NbTiSr$_{2}$O$_{6}$ (P4/mmm), -3% biaxial strain in the (001) plane
functional: PET-OMat-S (machine-learned potential)
atomic volume: 12.5 Å³ per atom

PbSi3 (Fmm2)
functional: PBEsol
density: 4.743 g/cm3
average distance from each atom to its closest neighbor: 2.424 Å
length of lattice vector a: 4.045 Å
lattice constant b: 9.699 Å
lattice parameter c: 10.41 Å
⟨d$_{NN}$⟩ (Pb site, 4-fold coordination): 2.654 Å

Cd$_{4}$CuAs$_{3}$ (P$\bar{6}$m2), at 6 GPa
functional: SCAN
calculated band-gap energy: 0.00 eV

ordered ZnS$_{0.5}$Se$_{0.5}$ (P3m1), +1.5% uniaxial strain along [11-20]
functional: PET-OMat-S (machine-learned potential)
remark: without LO-TO splitting
ω$_{max}$(Γ): 282 1/cm

ordered W$_{0.5}$Mo$_{0.5}$S$_{0.75}$Se$_{1.25}$ (Cm), +2% biaxial strain in the (100) plane, other dimensions held
functional: GFN1-xTB (tight binding)
directionally averaged hole effective mass (harmonic mean): 1.305 mₑ

ordered In$_{0.5}$Ga$_{0.5}$Sb$_{0.5}$As$_{0.5}$ (R3m)
functional: AM05
formation energy per atom: -0.16 eV per atom

Co$_{3}$Fe$_{3}$Si$_{2}$ (R3m), -4.5% biaxial strain in the (0001) plane
functional: PBEsol
atomic volume: 10.2 Å³ per atom

Hf2S3O (P21), -2.4% biaxial strain in the (100) plane, other dimensions held
functional: PBE
remark: doubtful
strain energy E$_{s}$: 15.83 meV/atom